First-principles data

Crystal  Symmetry  Method  Result
monoclinic TiHfS6  Pm, No. 6  HSE06  calculated min. direct gap 1.50 eV; calculated Eg (with SOC) 1.46 eV
triclinic BAs3N  P1, No. 1  HSE06  calculated min. direct gap 2.03 eV; calculated Eg (with SOC) 2.02 eV
triclinic CdGe3O7  P-1, No. 2  HSE06  calculated min. direct gap 3.26 eV; calculated Eg (with SOC) 3.19 eV
orthorhombic HfScCuGe2Se6  Pmn21, No. 31  r²SCAN+D4  calculated min. direct gap 0.91 eV